At the PET-OMAD-S+D3(BJ) (machine-learned potential) level, trigonal Ga8N5P3 (space group P3m1) ((0001)-plane biaxial strain: +3%) shows an E_strained − E_unstrained of 18.11 meV/atom and a direction-averaged in-plane stress σip (positive for tension) of 6.582 GPa. At the PET-OMAD-S (machine-learned potential) level, rhombohedral Ga3Al2P2Sb3 (space group R3m) shows a mean atomic volume of 25.0 Å³/atom.